orthorhombic CaFe$_2$Al$_3$ (space group No. 63), neutral Al-on-Fe antisite defect, 24-atom cell, from the pure elements
functional: WC
remark: doubtful: it includes the strain energy of another functional's geometry
formation energy E$_f$: -0.17 eV